Calculated properties

Compound; Space group; Method; Theoretical Eg (direct) [eV]
GeSi3O8; Cmmm; rSCAN; 4.746